- defect chalcopyrite ZnGa2S4 [I-4], S-on-Ga antisite defect (SGa), Wyckoff position 2c at (0, 0.5, 0.25), growth conditions giving the defect its lowest formation energy: r2SCAN with HSE06 band edges (remark: further charges may be stable) formation energy with Fermi level at valence band top (charge -3) 10.31 eV
- PdSe [P42/mbc], interstitial Li, in the growth that favours it most: r2SCAN with HSE06 band edges formation energy with Fermi level at valence band top (charge +1) -0.26 eV, formation energy with Fermi level at valence band top (charge 0) 0.65 eV
- B3 BeTe, Ga-for-Be substitution (GaBe), under the most favorable growth conditions for the defect: r2SCAN with HSE06 band edges formation energy with Fermi level at valence band top (charge +1) -0.43 eV, formation energy with Fermi level at valence band top (charge -1) 3.83 eV
- trigonal MgGeTeO6 [P-31c], Ge-on-Te antisite defect (GeTe), assuming phase equilibrium with the bulk decomposition products: r2SCAN with HSE06 band edges (remark: further charges may be stable) formation energy with Fermi level at valence band top (charge -1) 5.21 eV, formation energy with Fermi level at valence band top (charge -2) 7.96 eV
- orthorhombic CsAsSe2 [Pbca], H at an interstitial site (H_i), under the most favorable growth conditions for the defect: r2SCAN+rVV10 with HSE06 band edges (remark: further charges may be stable) formation energy with Fermi level at valence band top (charge +1) 0.64 eV, formation energy with Fermi level at valence band top (charge -1) 2.40 eV
- hexagonal-diamond Ge [P63/mmc], As on Ge's site, in the growth that favours it most: r2SCAN with HSE06 band edges (remark: further charges may be stable) formation energy with Fermi level at valence band top (charge +1) 0.40 eV, formation energy with Fermi level at valence band top (charge 0) 0.78 eV
- tetragonal Bi3O2S3 [I4/mmm], vacancy on the S sublattice (VS), crystallographic site 4e at (0, 0, 0.48), synthesis conditions most favoring the defect: r2SCAN+rVV10 with HSE06 band edges formation energy with Fermi level at valence band top (charge +2) 0.59 eV, formation energy with Fermi level at valence band top (charge +1) 0.45 eV, formation energy with Fermi level at valence band top (charge 0) 0.30 eV
- HfO2 [Pca21], interstitial Ru, in the growth that favours it most: r2SCAN with HSE06 band edges (remark: further charges may be stable) formation energy with Fermi level at valence band top (charge +4) -3.65 eV, formation energy with Fermi level at valence band top (charge +3) -2.69 eV, formation energy with Fermi level at valence band top (charge +1) 2.64 eV, formation energy with Fermi level at valence band top (charge 0) 6.18 eV, formation energy with Fermi level at valence band top (charge -1) 10.95 eV, formation energy with Fermi level at valence band top (charge -2) 15.55 eV